First-principles data

Formula; Case; Theory; Remark; Slab excess energy over the equally strained bulk, divided by the combined area of both faces [J/m²]; Energy above the unstrained bulk P21/c phase [meV per cation]
vacuum-separated ZrO2 (011) slab containing 8 cation planes and constructed from the non-centrosymmetric orthorhombic structure (space group Pca2_1); polar axis along c, under -3% biaxial strain, clean surfaces; HSE06 on r²SCAN+rVV10 geometries; "not checked against measurements; includes the effect of the field from its faces' net charge; it may have no barrier to the lower form; only metastable"; 1.892; 655.2